First-principles data

An interstitial hydrogen atom in zinc-blende GaAs in F-43m (charge +1, C3v symmetry, local vibrational mode: the highest of 2, mainly a stretch of As-H) was studied in HSE06 at r2SCAN's lattice (remark: rough, as the stretch pulls hard on its neighbours), where its harmonic mode frequency ω (64-site supercell, Brillouin zone sampled at one point) equals 2153 cm⁻¹.
Within HSE06 on r2SCAN+rVV10 geometries, rock salt-type AlN:Dy (8.33% of cations) (stress-free, one quasi-random Al44Dy4N48 cell) (remark: the same calculation in r2SCAN+rVV10 missed its lab check) is found to have an E − E<sub>wz</sub> of 349.7 meV per formula unit.
One Ne atom in amorphous HfSiO4 (at one cell's bottleneck, in a ring of 3 Hf, 4 Si and 7 O atoms, centred 1.46 Å from the nearest atom of the undisturbed glass, closest contact Ne to O 2.32 Å) was studied in rev-vdW-DF2 on r2SCAN+rVV10 geometries (remark: not checked against measurements; a learned potential made the glass; the top is approximate, as no saddle converged), where its activation energy for permeation, from the gas phase to the top of the easiest path through the glass equals 1.38 eV and its diffusion barrier (highest point on the lowest-barrier path through the glass, relative to the lowest-energy site) equals 1.50 eV.
Within transition-state theory on optB88-vdW//r2SCAN+rVV10 (no better than guessing on published processes), the initial uptake of MoCl5 after the inhibitor aniline (100 Pa; a full layer wherever it stays) on bare Mo(110) versus 4H-SiC(0001), with one OH on each top Si atom (precursor at 10 Pa) (remark: r2SCAN+rVV10 missed its lab check on sticking probabilities; first steps on ideal surfaces, not a film's selectivity; this approach missed its lab check on selectivity; uptake on hydroxylated SiC may be too high) is found to have a decades of uptake selectivity, Mo(110) over hydroxylated SiC, at 250 °C of 7.3 and a decades of uptake selectivity, Mo(110) over hydroxylated SiC, at 550 °C of 4.9.
Within r²SCAN, an O atom (bonded to 2 In and 2 Zn; 3.74 Å from the defect) at an O vacancy (charge +2; the missing O was bonded to 4 In; nearest metals In at 1.8 Å, In at 2.3 Å, In at 2.7 Å, In at 2.7 Å and In at 3.4 Å) in amorphous In-Zn oxide (In:Zn = 1:1) (remark: such values missed their lab check; a learned potential made the glass; the structure isn't a minimum in HSE06; includes a lasting rearrangement of the glass; the sign means little, as η is near 1) is found to have a ¹⁷O quadrupolar coupling constant C_Q of 3.81 MHz and an electric field gradient asymmetry parameter of 0.94.
Within optB88-vdW//rev-vdW-DF2, H<sub>2</sub>O adsorbed on NiAl(110) exposing both Al and Ni atoms (remark: the same calculation in rev-vdW-DF2 missed its lab check) is found to have a chemisorption or physisorption energy (negative if bound) of -0.56 eV.
Within r2SCAN+rVV10//rev-vdW-DF2, Br loss from CH<sub>3</sub>Br* to give CH<sub>3</sub>* and Br* on the Si-terminated (210) facet of TiSi (axis convention b < c < a) (remark: the same calculation in rev-vdW-DF2 missed its lab check) is found to have an activation energy from the adsorbed reactant of 0.88 eV and an E<sub>TS</sub> relative to the gas-phase reactant of 0.04 eV.
A Zn atom (bonded to 4 O; 3.90 Å from the defect) at an O vacancy holding one H (charge -1; as H on metal; the missing O was bonded to 1 Ga and 3 Zn; nearest metals Ga at 1.6 Å, Zn at 1.6 Å, Ga at 2.0 Å, Ga at 3.2 Å and Ga at 3.3 Å) in amorphous mixed oxide of indium, gallium and zinc in the atomic proportions 1:3:2 was studied in HSE06 on r2SCAN geometries (remark: such values missed their lab check; a learned potential made the glass; it may ionize in a larger cell; metals trap two of the electrons, and in HSE06 such forms are almost never as stable as charge +1), where its ⁶⁷Zn NMR quadrupolar coupling parameter C_Q equals 24.9 MHz.
Within PBEsol ΔSCF on r2SCAN+rVV10 geometries, a surface Al atom (bonded to 3 N, and to O of the adsorbate; level with the adsorbate-free surface's top heavy atom; Al-N 1.80 to 1.90 Å, Al-adsorbate O 1.86 Å) beside reacted acetic acid (split into C2H3O2 (on Al) and H (on N)) on clean (10-10) surface of AlN (coverage 1.08 per nm²) (remark: its lab check passed, but had no case like this; other products may be lower) is found to have an Al 2p3/2 chemical shift referenced to the substrate's own Al 2p3/2 line of 0.41 eV.
an O vacancy in amorphous InGaZnO4 (cooled at 270 K/ps) (mean over samples) was studied in HSE (remark: a learned potential made the glass; not checked against measurements; the RPA puts such levels lower in energy), where its E<sub>c</sub> − E(+2/0), lowest-energy site for each charge state equals -0.12 eV.
Within transition-state theory on rev-vdW-DF2//r2SCAN+rVV10, the reaction Si2H6 → SiH2(SiH3)* + H* (opening one of the surface's Si-Si bonds) on Si(100)-(2×1) with two H per dimer, one on each dimer atom (1.18 nm² cell, gas at 10 Pa) (remark: this method missed its lab check on sticking probabilities; with estimated vibrations) is found to have a log10 of the net rate per site in s⁻¹ at 150 °C, ignoring competing reactions of -20.6, a log10 of the net rate per site in s⁻¹ at 250 °C, ignoring competing reactions of -16.4, a log10 of the net rate per site in s⁻¹ at 350 °C, ignoring competing reactions of -13.5 and a log10 of the net rate per site in s⁻¹ at 450 °C, ignoring competing reactions of -11.4.
Within r2SCAN on HSE06 geometries, a carbon–boron defect pair (C<sub>i</sub>–B<sub>C</sub>) in 4H-SiC (4H polytype, charge 0, spin 1/2, on the quasi-cubic site of C, about Cs symmetry, nucleus: C with 4 Si at 1.85 to 1.89 Å, 2.8 Å from the atom with the most spin, mean of 2 alike) (remark: this charge is never the stable one; in a test radical the isotropic part was over 25% off the all-electron value) is found to have an isotropic HFCC for ¹³C of 19.4 MHz and a dipolar ¹³C hyperfine coupling constant T (A∥ = a<sub>iso</sub> + 2T) of 1.85 MHz.
gaseous SiCl2(NiPr2)⁻ (singlet, anion of: dichloro(diisopropylamido)silicon) was studied in ωB97X-D3(BJ), where its Hirshfeld charge on Si equals 0.01 e, its Hirshfeld net atomic charge on each chlorine equals -0.32 e and its Hirshfeld charge on the diisopropylamido ligand equals -0.37 e.
nitrogen substituting for oxygen in amorphous indium gallium zinc oxide (In:Ga:Zn = 2:1:1) (at an O site originally bonded to Zn at 1.98 Å, In at 2.07 Å, In at 2.15 Å, In at 2.28 Å) was studied in HISS (remark: a learned potential made the glass; not checked against measurements, and a related check on crystals missed; one site in one model), where its (1+/1−) thermodynamic transition level below the conduction band edge equals 1.00 eV and its (1+/1−) thermodynamic transition level above the valence band edge equals 2.16 eV.
Within ωB97X-D3(BJ), gaseous AsH(tBu) (name: (tert-butyl)hydridoarsenic) is found to have a zero-point energy E<sub>ZP</sub> of 3.514 eV.
Within LAK on r2SCAN geometries, Sn-doped GaN (P63mc, 2.08% of Ga sites substituted, 9.2×10²⁰ cm⁻³) (periodic array of neutral dopants, at the undoped r2SCAN lattice, no spin-orbit coupling) (remark: the same calculation in HSE06 missed its lab check) is found to have a Fermi energy referenced to the VBM of 3.664 eV, a shift of the absorption edge to higher energy of 1.120 eV, an electron Drude effective mass of 0.442 m0 and an intraband plasma frequency of 1.69 eV.
Within r²SCAN, layered hexagonal (held flat) AlN with In on 16.7% of the cation sites (clamped to the wurtzite phase's (0001) plane at 0% biaxial strain, one quasi-random Al40In8N48 cell) (remark: not checked against measurements) is found to have a cell length a of 3.177 Å and a lattice constant c of 4.688 Å.
the reaction CCl<sub>3</sub>I(g) + e⁻ → CCl<sub>2</sub>I⁻(g) + Cl(g) was studied in PBE0-D3(BJ)//ωB97X-D3(BJ) (remark: not checked against measurements), where its thermochemical threshold at 0 K equals 0.74 eV.
the rubidium–cadmium neutral-atom pair in isolation (lowest electronic state found, spin-unrestricted) was studied in scalar-relativistic r2SCAN, where its ⟨S^2⟩ at 2.2 Å separation equals 0.76, its ⟨S^2⟩ at 2.4 Å separation equals 0.76, its ⟨S^2⟩ at 2.6 Å separation equals 0.75, its ⟨S^2⟩ at 2.8 Å separation equals 0.76, its ⟨S^2⟩ at 3 Å separation equals 0.76 and its ⟨S^2⟩ at 3.25 Å separation equals 0.76.
F migration by the interstitial mechanism in CuAl2 in I4/mcm (at the highest saddle for diffusion along [001], F next to 4 Al) was studied in r²SCAN, where its shortest F-Al interatomic distance equals 2.10 Å, its distance between the F atom and the closest Al site of the perfect lattice equals 1.81 Å and its F hop length equals 2.40 Å.
Within PBE0-D3(BJ)//ωB97X-D3(BJ), the gas-phase dissociative electron attachment e⁻ + CH2FCHF2 → CHF2⁻ + CH2F (parent molecule: 1,1,2-trifluoroethane) (remark: not checked against measurements) is found to have a thermochemical threshold at 0 K of 3.34 eV.
A carbon atom occupying an oxygen lattice site in monoclinic ordered Hf<sub>0.5</sub>Zr<sub>0.5</sub>O<sub>2</sub> in Pc (an ordered alloy, in its lowest form at each charge) was studied in HSE (remark: not checked against measurements), where its (+2/-2) charge transition level above the VBM at -1.5% hydrostatic volume change equals 3.065 eV, its (+2/-2) charge transition level above the VBM at +1.5% hydrostatic volume change equals 3.038 eV, its (+2/-2) charge transition level above the VBM at -2% biaxial strain in the (001) plane equals 3.101 eV, its defect level E(+2/-2) − E<sub>v</sub>, uniaxially stressed along [100] to -1% strain equals 3.045 eV and its defect level E(+2/-2) − E<sub>v</sub>, uniaxially stressed along [100] to +1% strain equals 3.052 eV.
Within r²SCAN, polar orthorhombic (Pca21) Hf<sub>0.5</sub>Zr<sub>0.5</sub>O<sub>2</sub> with Ti on 6.25% of the cation sites (clamped to the polar phase's (111) plane at -3% biaxial strain, in its own lowest orientation, one quasi-random Hf15Zr15Ti2O64 cell) (remark: not checked against measurements) is found to have a shortest edge length of the pseudo-cubic unit cell of 4.990 Å, an intermediate pseudocubic lattice parameter of 5.008 Å and a long-axis lattice parameter of the pseudocubic cell of 5.187 Å.
The etch step (*Ge)2(*GeCl)SiCl → the surface without it + SiCl2(g) (SiCl2 leaving, with its neighbour's Cl) on Si<sub>0.5</sub>Ge<sub>0.5</sub>(100)-2×1 with one Cl saturating the dangling bond of each dimer atom (at the Si that starts bonded to Cl at 2.04, Ge at 2.38, Ge at 2.39 and Ge at 2.46 Å, whose 2.39 Å bond breaks, whose 2.38 Å bond breaks, whose 2.46 Å bond breaks, 1.22 nm² cell) was studied in transition-state theory on RPBE//r2SCAN+rVV10 (remark: r2SCAN+rVV10 missed its lab check on barriers; for the first to leave a perfect terrace; one random arrangement of the alloy; the products lie above the transition state), where its log10(k/s⁻¹) for barrier crossing at 25 °C equals -41.4, its log10(k/s⁻¹) for barrier crossing at 250 °C equals -17.3 and its log10(k/s⁻¹) for barrier crossing at 600 °C equals -4.5.
Si–Ge bond cleavage in SiH(GeH<sub>3</sub>)(SiH<sub>3</sub>)-GeH<sub>3</sub> (a cluster model of SiGe) by F⁻ in aqueous solution (3 further explicit waters, etchant at 1 mol/L, associative path) was studied in ωB97M-V/SMD//B3LYP-D4 (remark: this method missed its lab check), where its electronic energy ΔE of the prereaction complex referenced to the free reactants equals -24.0 kJ mol⁻¹, its ΔE<sub>elec</sub> of TS1 (Si-F formation) vs. separated reactants equals -9.7 kJ mol⁻¹, its electronic energy change from the separated reactants to the first intermediate (adduct) equals -14.5 kJ mol⁻¹, its ΔE<sub>el</sub>(separated reactants → IM2, bond broken and new group on the central atom) equals 14.8 kJ mol⁻¹, its electronic energy of the third transition state relative to the separated reactants (Si-O forms and H transfer) equals 44.5 kJ/mol and its electronic energy of the post-reaction complex with respect to the separated reactants equals -68.2 kJ mol⁻¹.
Within PBEsol on HSE06 geometries, As on N's site next to a vacancy of N in wurtzite GaN in P63mc (charge 0, spin 1/2, about Cs symmetry, nucleus: Ga with 4 N at 1.92 to 1.94 Å, 6.19 Å from the atom with the most spin) is found to have a ⁶⁹Ga nuclear quadrupole coupling eQV_zz/h of 3.59 MHz and a local spin population from Voronoi analysis of 0.011 electrons.
Zn on Al's site in RuAl in Pm-3m was studied in r²SCAN (remark: not checked against measurements), where its formation energy relative to the most stable Zn site in the extreme Ru-rich limit, where a native defect has zero formation energy equals 0.00 eV, its formation energy relative to the most stable Zn site in the extreme Al-rich limit, where a native defect has zero formation energy equals 1.40 eV and its formation energy relative to the most stable Zn site, at the midpoint of the chemical potential range equals 0.45 eV.
The initial uptake of isopropoxodimethylaluminium after the inhibitor bis(dimethylamino)dimethylsilane (100 Pa; a full layer wherever it stays) on bare W(110) vs. a-SiO<sub>2</sub> (4.1 OH/nm²) (precursor at 10 Pa) was studied in transition-state theory on r2SCAN+rVV10 (no better than guessing on published processes) (remark: this method missed its lab check on sticking probabilities; first steps on ideal surfaces, not a film's selectivity; one patch of a glass that a learned potential made; the reference surface relaxed to a lower form; the slab has a lower form; this approach missed its lab check on selectivity; uptake on SiO2 is rough; uptake on W(110) is rough), where its log10 of the uptake rate ratio of W(110) to SiO<sub>2</sub> at 150 °C equals -7.8 and its log10 of the uptake rate ratio of W(110) to SiO<sub>2</sub> at 250 °C equals -7.0.
monoclinic (P21/c) HfO2 with Al on 12.5% of the cation sites, Si on 6.25% of the cation sites and compensating vacancies on 3.12% of the O sites (stress-free, one quasi-random Hf26Al4Si2O62 cell) was studied in DFT-LDA, where its average low-frequency dielectric constant at constant strain equals 17.7, its lowest eigenvalue of the clamped static dielectric tensor equals 15.5, its ε<sub>2</sub>^S (static, ε<sub>1</sub>^S ≤ ε<sub>2</sub>^S ≤ ε<sub>3</sub>^S, principal values) equals 18.3 and its maximum principal static dielectric constant, strain-clamped equals 19.2.
a Pbcn ZrO<sub>2</sub> (010) slab in vacuum (2 cation layers) (indexed on a 5.0 × 5.6 × 5.2 Å cell, bare) was studied in HSE06 on r2SCAN+rVV10 geometries (remark: not checked against measurements), where its bulk energy difference ΔE, parent phase minus monoclinic (P21/c) phase equals 112.1 meV per cation.
Within PBE0-D3(BJ)//ωB97X-D3(BJ), the gas-phase dissociation Pd(allyl)(NH2) → Pd(allyl) + NH2 (remark: not checked against measurements) is found to have a bond dissociation energy D_0 of 2.84 eV.
A surface Si atom (bonded to H, 4 Ni and Si; 0.1 Å above the adsorbate-free surface's top heavy atom) beside reacted SiH3 (split into SiH2 (on Ni and Si) and H (on Si)) on pristine (010) facet of Pnma NiSi (smallest lattice constant b) (coverage 0.89 per nm²) was studied in PBEsol ΔSCF on r2SCAN+rVV10 geometries (remark: its lab check passed, but had no case like this; the thin slab distorts; the surface is metastable, as it has a lower form; other products may be lower), where its Si 2p3/2 XPS peak position on a Fermi-referenced binding-energy scale calibrated with one measured line equals 99.29 eV and its Si 2p3/2 chemical shift referenced to the substrate's own Si 2p3/2 line equals -0.48 eV.